We ran r2SCAN meta-GGA on triclinic BaGeB2S6 in No. 1 and found that its Ba a-axis RMS displacement at 298 K is 0.109 Å, its r.m.s. amplitude of vibration of barium parallel to the b axis at 298 K is 0.120 Å, its Ba c-axis RMS displacement at 298 K is 0.117 Å, its Ge a-axis RMS displacement at 298 K is 0.087 Å, its r.m.s. amplitude of vibration of germanium parallel to the b axis at 298 K is 0.085 Å and its Ge c-axis RMS displacement at 298 K is 0.078 Å.
When orthorhombic Nb2S2IBr in No. 44 is calculated with r2SCAN+rVV10 shifted to the HSE06 gap, the α at 589 nm (direct transitions only) is 25 per μm.
We ran HSE06 hybrid DFT on V_Pb in rock-salt PbTe in No. 225 and found that its (-2/+2) transition level above the valence band is 0.14 eV and its (-2/+2) transition level below the conduction band is 1.01 eV.
We ran r2SCAN meta-GGA on Li2CN2 in I4/mmm (at 600 K) and found that its 100 × τ_4ph⁻¹/τ_total⁻¹ for heat-carrying modes is 24 and its percentage of κ_lat carried by phonon coherences is 5.
When LaCrAl4 in Pmma is calculated with r2SCAN+SOC, the La orbital magnetic moment (spin quantization axis along b) is -0.006 μ_B, the Cr orbital magnetic moment (spin quantization axis along b) is -0.015 μ_B, the orbital moment of La for a-axis magnetisation is -0.002 μ_B and the orbital moment of Cr for a-axis magnetisation is -0.012 μ_B.
We ran r2SCAN+rVV10 on P-3m1 Ge2Sb2Te5(0001) on R-3m Bi4Te3(10-14) and found that its interface dipole is 0.37 eV.
We ran r2SCAN+U on triclinic Ca2CoRuO6 in No. 2 and found that its largest sphere-integrated spin magnetic moment is 2.93 μ_B.
We ran HSE06+SOC on orthorhombic BiSeI in No. 62 and found that its σ/τ (undoped, 600 K) is 2e-05 ×10¹⁸ per Ω m s.
We ran MS2 on Heusler Pd2TiSn in No. 225 and found that its ΔEf is -0.68 eV/atom.
When triclinic C26H10N4S4 in No. 2 is calculated with r2SCAN+rVV10 shifted to the HSE06 gap, the optical constant n at 589 nm is 1.44.
When C20H18N2O6 in P-1 is calculated with r2SCAN+rVV10 shifted to the HSE06 gap, the α at 589 nm (direct transitions only) is 7.4 per μm.
We ran r2SCAN meta-GGA on Fe0.5Co0.36B0.14 glass (remark: a learned potential made the glass) and found that its E-modulus is 149.176 GPa.
We ran r2SCAN+SOC on orthorhombic FeBO3 in No. 62 and found that its magnetocrystalline anisotropy K is 0.016 MJ/m³ and its magnetic anisotropy ΔE is 0.0046 meV per magnetic atom.
When Au-197 Mossbauer data on orthorhombic AuAsSe in No. 29 is calculated with r2SCAN+rVV10, the ΔEQ(Au) is 2.59 mm/s, the zz component of the Au electric-field-gradient tensor in its principal axis system is 24.3 ×10²¹ V/m² and the Au quadrupolar asymmetry parameter ηQ is 0.21.
We ran r2SCAN meta-GGA on K2CdP2O7 in C2/c (at 300 K) and found that its κL along a in a single 100 nm grain is 1.4 W/(m·K), its single-grain lattice thermal conductivity κl (b axis, 100 nm grain) is 1.3 W/(m·K) and its κL along c in a single 100 nm grain is 1.4 W/(m·K).
We ran r2SCAN with HSE06 band edges on Ta on W's site in monoclinic WO3 in P21/c (site 4e at 0.03 0.03 0.28, in the growth that favours it most) and found that its E_form (EF at midgap) is 1.20 eV.